First-principles data

compound & case & method & remark & result \\
\hline
clean Si(001)-(2×1) & reaction GeH4(g) → GeH3* + H* (dissociative adsorption) at the two atoms of one dimer (bare Ge and bare Ge), cell cross-section 2.36 nm² parallel to the surface & transition-state theory on r2SCAN+rVV10 & this method missed its lab check on barriers & base-10 logarithm of the rate constant (s⁻¹) at 800 °C, with the adsorbed state as the initial state 9.7; base-10 logarithm of the rate constant (s⁻¹) at 1000 °C, with the adsorbed state as the initial state 10.2 \\
a-HfO$_2$ surface, OH coverage 6.7 nm⁻² & reaction O-H* + Hf(NMe2)4 → O-Hf(NMe2)3* + HNMe2 (first ligand exchange), cell cross-section 1.19 nm² parallel to the surface & transition-state theory on rev-vdW-DF2//r2SCAN+rVV10 & r2SCAN+rVV10 missed its lab check on barriers; a barrierless path may exist; a lower path may exist; one patch of a glass that a learned potential made & base-10 logarithm of the rate constant (s⁻¹) at 100 °C, with the adsorbed state as the initial state 8.5; base-10 logarithm of the rate constant (s⁻¹) at 200 °C, with the adsorbed state as the initial state 9.3; base-10 logarithm of the rate constant (s⁻¹) at 300 °C, with the adsorbed state as the initial state 9.8; base-10 logarithm of the rate constant (s⁻¹) at 400 °C, with the adsorbed state as the initial state 10.2 \\
Cl-terminated Ge(100)-(2×1), one Cl per dimer atom & etch step (*Ge)2GeCl2 → the surface without it + GeCl2(g) (GeCl2 leaving; once the site has reacted with 1 HCl), simulation cell with a 1.28 nm² cross-section parallel to the surface & transition-state theory on RPBE//r2SCAN+rVV10 & r2SCAN+rVV10 missed its lab check on barriers; a lower path may exist; includes the strain of a crowded layer; the products lie above the transition state & log10(k/s⁻¹) for barrier crossing at 25 °C 6.2; log10(k/s⁻¹) for barrier crossing at 250 °C 9.8; log10(k/s⁻¹) for barrier crossing at 600 °C 11.7 \\
bare Mo(110) & reaction OMe* + H* → MeOH (ligand's removal by adsorbed hydrogen; following MeOH → OMe* + H*), 1.12 nm² cell & transition-state theory on r2SCAN+rVV10 & not checked against measurements; the products lie above the transition state & log10(k/s⁻¹) at 100 °C -12.4; log10(k/s⁻¹) at 200 °C -6.9; log10(k/s⁻¹) at 300 °C -3.3; log10(k/s⁻¹) at 400 °C -0.8 \\